{"formula": "hafnium tantalum carbide (HfTa2C3)", "sg": "Cmcm, #63", "case": "(0 0 1) face, 9.0 Å thick", "xc": "DFT-PBEsol", "computed electronic band gap [eV]": 0.0}
{"formula": "(1 0 0)-oriented ordered Hf0.5Zr0.5O2 surface", "sg": "Pmmn, #59", "case": "3.6 Å thick", "xc": "HSE06@PBE", "computed electronic band gap [eV]": 5.5}
{"formula": "boron nitride", "sg": "P-6m2, #187", "case": "isolated sheet, 2-layer", "xc": "GLLB-SC", "effective mass of electrons [m0]": 0.54}
{"formula": "indium copper oxide (InCu3O2)", "sg": "R-3m, #166", "case": "neutral O_i, 24-site supercell", "xc": "DFT-PBE", "density of states within about 0.4 eV of the Fermi energy [states/eV per atom]": 0.211}